wurtzite AlN, (N$_{i}$–Si$_{Al}$) defect complex, charge 0, Cs symmetry, atom: the defect's Si, with 4 N as neighbours by r²SCAN → single-atom spring constant k$_{max}$ along the stiffest direction with all other atoms clamped 47.9 eV/Å², second-largest eigenvalue of the single-atom Hessian (all other atoms frozen) 31.8 eV/Å², self-force constant along the softest principal axis with the rest of the lattice frozen 29.9 eV/Å²
4H-SiC, (C$_{i}$–C$_{i}$) defect complex, 4H polytype, charge +1, Cs symmetry, atom: the other of the defect's two C, with 2 C and 2 Si as neighbours by r²SCAN → single-atom spring constant k$_{max}$ along the stiffest direction with all other atoms clamped 61.6 eV/Å², second-largest eigenvalue of the single-atom Hessian (all other atoms frozen) 46.9 eV/Å², self-force constant along the softest principal axis with the rest of the lattice frozen 8.40 eV/Å²
BN (F$\bar{4}$3m), (O$_{N}$–C$_{B}$) defect complex, charge +1, C3v symmetry, atom: the defect's C, with 3 N as neighbours by r²SCAN → single-atom spring constant k$_{max}$ along the stiffest direction with all other atoms clamped 46.0 eV/Å², second-largest eigenvalue of the single-atom Hessian (all other atoms frozen) 45.3 eV/Å², self-force constant along the softest principal axis with the rest of the lattice frozen 18.2 eV/Å²
hexagonal GaN, (F$_{i}$–F$_{i}$) defect complex, charge -2, Cs symmetry, atom: one of the defect's two F, with 3 Ga as neighbours by r²SCAN → single-atom spring constant k$_{max}$ along the stiffest direction with all other atoms clamped 17.7 eV/Å², second-largest eigenvalue of the single-atom Hessian (all other atoms frozen) 9.46 eV/Å², self-force constant along the softest principal axis with the rest of the lattice frozen 6.70 eV/Å²
diamond cubic Si (Fd$\bar{3}$m), (Ni$_{i}$–Al$_{Si}$) defect complex, charge -1, Cs symmetry, atom: the defect's Al, with 4 Si and 1 Ni as neighbours by r²SCAN → single-atom spring constant k$_{max}$ along the stiffest direction with all other atoms clamped 16.6 eV/Å², second-largest eigenvalue of the single-atom Hessian (all other atoms frozen) 10.5 eV/Å², self-force constant along the softest principal axis with the rest of the lattice frozen 7.40 eV/Å²
m-ZrO$_{2}$, (La$_{Zr}$–C$_{O}$) defect complex, charge -1, at a 4-fold site of O, C1 symmetry, atom: the defect's C, with 1 O, 3 Zr and 1 La as neighbours by r²SCAN → single-atom spring constant k$_{max}$ along the stiffest direction with all other atoms clamped 29.4 eV/Å², second-largest eigenvalue of the single-atom Hessian (all other atoms frozen) 17.5 eV/Å², self-force constant along the softest principal axis with the rest of the lattice frozen 11.4 eV/Å²
zinc-blende AlAs (F-43m), vacancy of As next to interstitial H, charge 0, C2v symmetry, atom: the defect's H, with 2 Al as neighbours by r²SCAN (remark: the cell may be too small; may depend on the cell's size and k-points) → single-atom spring constant k$_{max}$ along the stiffest direction with all other atoms clamped 4.42 eV/Å², second-largest eigenvalue of the single-atom Hessian (all other atoms frozen) 1.83 eV/Å², self-force constant along the softest principal axis with the rest of the lattice frozen 1.70 eV/Å², E$_{ZP}$(H) − E$_{ZP}$(D) in the harmonic approximation 45 meV